{"compound": "La3Y2Rh2", "space_group": "C2/m, #12", "method": "r2SCAN meta-GGA", "resistivity times mean free path along worst axis [×10⁻¹⁶ Ω m²]": 29.8}
{"compound": "Ca4Mg3", "space_group": "R-3, #148", "method": "r2SCAN meta-GGA", "resistivity times mean free path along worst axis [×10⁻¹⁶ Ω m²]": 17.7}
{"compound": "Sc4HfAu5", "space_group": "P4/mmm, #123", "method": "r2SCAN meta-GGA", "resistivity times mean free path along worst axis [×10⁻¹⁶ Ω m²]": 12.1, "spin polarisation of current [%]": -9}
{"compound": "Ti12Al3Sn", "space_group": "Pmmm, #47", "method": "r2SCAN meta-GGA", "resistivity times mean free path along worst axis [×10⁻¹⁶ Ω m²]": 17.6, "spin polarisation of current [%]": -14}
{"compound": "LaZn3Ga", "space_group": "I4mm, #107", "method": "r2SCAN meta-GGA", "resistivity times mean free path along worst axis [×10⁻¹⁶ Ω m²]": 13.8}
{"compound": "Tl3Pu2HfSe6", "space_group": "C2/m", "method": "r²SCAN+rVV10", "resistivity times mean free path along worst axis [×10⁻¹⁶ Ω m²]": 486, "spin polarisation of current [%]": 100}
{"compound": "V6MoRu5", "space_group": "Cmmm", "method": "r2SCAN meta-GGA", "resistivity times mean free path along worst axis [×10⁻¹⁶ Ω m²]": 9.20, "spin polarisation of current [%]": 21}
{"compound": "Pd3Pt4Cu", "space_group": "C2/m, #12", "method": "r2SCAN meta-GGA", "resistivity times mean free path along worst axis [×10⁻¹⁶ Ω m²]": 9.98}
{"compound": "NiIrCu", "space_group": "Cmcm", "method": "r2SCAN meta-GGA", "resistivity times mean free path along worst axis [×10⁻¹⁶ Ω m²]": 16.9}
{"compound": "Pd3Se2", "space_group": "C2/c, #15", "method": "r2SCAN meta-GGA", "resistivity times mean free path along worst axis [×10⁻¹⁶ Ω m²]": 18.4}
{"compound": "Sc5Rh2", "space_group": "Ibam, #72", "method": "r2SCAN meta-GGA", "resistivity times mean free path along worst axis [×10⁻¹⁶ Ω m²]": 29.7, "spin polarisation of current [%]": 13}
{"compound": "YVGe", "space_group": "P4/nmm, #129", "method": "r2SCAN meta-GGA", "resistivity times mean free path along worst axis [×10⁻¹⁶ Ω m²]": 61.9, "spin polarisation of current [%]": 32}
{"compound": "LaFeSiN", "space_group": "P4/nmm, #129", "method": "r2SCAN meta-GGA", "resistivity times mean free path along worst axis [×10⁻¹⁶ Ω m²]": 36.9, "spin polarisation of current [%]": 65}
{"compound": "BaNi2Si", "space_group": "Pmmn, #59", "method": "r2SCAN meta-GGA", "resistivity times mean free path along worst axis [×10⁻¹⁶ Ω m²]": 89.8}
{"compound": "SrPtSb", "space_group": "I41md, #109", "method": "r²SCAN+rVV10", "resistivity times mean free path along worst axis [×10⁻¹⁶ Ω m²]": 30.2}
{"compound": "Ni9GeAs2", "space_group": "P4/mmm, #123", "method": "r2SCAN meta-GGA", "resistivity times mean free path along worst axis [×10⁻¹⁶ Ω m²]": 20.8}
{"compound": "Mg6SnBi2", "space_group": "Immm", "method": "r²SCAN+rVV10", "resistivity times mean free path along worst axis [×10⁻¹⁶ Ω m²]": 41.5}
{"compound": "Ti3GaAl2", "space_group": "Cmmm, #65", "method": "r2SCAN meta-GGA", "resistivity times mean free path along worst axis [×10⁻¹⁶ Ω m²]": 13.3}
{"compound": "Ca5Ga2Bi", "space_group": "I4/mcm, #140", "method": "r2SCAN meta-GGA", "resistivity times mean free path along worst axis [×10⁻¹⁶ Ω m²]": 63.6, "spin polarisation of current [%]": -26}
{"compound": "ErFe4Al8", "space_group": "I4/mmm", "method": "r2SCAN meta-GGA", "resistivity times mean free path along worst axis [×10⁻¹⁶ Ω m²]": 26.4, "spin polarisation of current [%]": 16}
{"compound": "LaCrGa5", "space_group": "P4/mmm, #123", "method": "r2SCAN meta-GGA", "resistivity times mean free path along worst axis [×10⁻¹⁶ Ω m²]": 41.2}
{"compound": "BaFe2Ga9", "space_group": "P6/mmm", "method": "r2SCAN meta-GGA", "resistivity times mean free path along worst axis [×10⁻¹⁶ Ω m²]": 72.0}
{"compound": "La3Rh8In", "space_group": "R3m, #160", "method": "r2SCAN meta-GGA", "resistivity times mean free path along worst axis [×10⁻¹⁶ Ω m²]": 20.7}
{"compound": "HfIrPdGa", "space_group": "I-4m2, #119", "method": "r2SCAN meta-GGA", "resistivity times mean free path along worst axis [×10⁻¹⁶ Ω m²]": 80.7}
{"compound": "Y3Pt2Ag", "space_group": "Cmmm, #65", "method": "r2SCAN meta-GGA", "resistivity times mean free path along worst axis [×10⁻¹⁶ Ω m²]": 14.1}
{"compound": "ZrNbAl6", "space_group": "P4/mmm, #123", "method": "r2SCAN meta-GGA", "resistivity times mean free path along worst axis [×10⁻¹⁶ Ω m²]": 39.4}
{"compound": "Y11Ni4Ge6", "space_group": "C2/m", "method": "r2SCAN meta-GGA", "resistivity times mean free path along worst axis [×10⁻¹⁶ Ω m²]": 84.3}
{"compound": "Y3PdAl2", "space_group": "P4/mmm, #123", "method": "r2SCAN meta-GGA", "resistivity times mean free path along worst axis [×10⁻¹⁶ Ω m²]": 29.3}
{"compound": "IrPt2Zn3", "space_group": "Cmmm, #65", "method": "r2SCAN meta-GGA", "resistivity times mean free path along worst axis [×10⁻¹⁶ Ω m²]": 18.8}
{"compound": "ScMnFeC2", "space_group": "I-4m2, #119", "method": "r2SCAN meta-GGA", "resistivity times mean free path along worst axis [×10⁻¹⁶ Ω m²]": 15.6, "spin polarisation of current [%]": 25}
{"compound": "ErPdGa2", "space_group": "Cmcm, #63", "method": "r2SCAN meta-GGA", "resistivity times mean free path along worst axis [×10⁻¹⁶ Ω m²]": 17.0}
{"compound": "ScAgZn4", "space_group": "P6/mmm, #191", "method": "r2SCAN meta-GGA", "resistivity times mean free path along worst axis [×10⁻¹⁶ Ω m²]": 15.0}